First-principles data

crystal	system	functional	remark	⟨d⟩ of the stretching bonds [Å]
alpha-cristobalite SiO2 (101) surface carrying 4.9 × 10¹⁴ single silanols/cm²	band of the C-C stretch of CH bonded to two C and Ru (the higher in wavenumber of 2 such; 2 modes per cell) at the reacting site after the step O-H* + RuCp2 → O-Ru(C5H5)* + CpH, simulation cell of 1.6 nm²	DFT-PBEsol	the product may have lower forms	1.440
β-Si3N4(0001) with 6.0 OH and 6.0 NH per nm²	band of the antisymmetric Si-N stretch of NH bonded to two Si (one mode per cell), 1.5 nm² cell	DFT-PBEsol	-	1.731
(110)-oriented silicon with hydrogen surface termination outside the reaction site	band of the symmetric Si-H stretch of SiH3 bonded to Ge (2 modes per cell) at the reacting site after the step Si2H6(g) → SiH3* + SiH3* (at two bonded surface atoms (bare Ge and bare Ge)), simulation cell of 1.3 nm²	DFT-PBEsol	the product may have lower forms	1.501
hydroxylated α-Al2O3(0001) with a bridging OH density of 15.3 nm⁻²	band of the O-H stretch of OH bonded to two Al (one mode per cell) at the reacting site before the step O-H* + O-MoF5* → (O)2MoF4* + HF (earlier: MoF6 binds at O-H and loses F as HF), simulation cell of 1.4 nm²	DFT-PBEsol	-	0.968
otherwise H-covered Ge(110)	band of the symmetric Si-H stretch of SiH3 bonded to Ge (one mode per cell) at the reacting site before the step SiH3* → SiH* + H2(g) (at two bonded surface atoms (Ge-SiH3 and Ge-H)), 1.4 nm² cell	DFT-PBEsol	-	1.501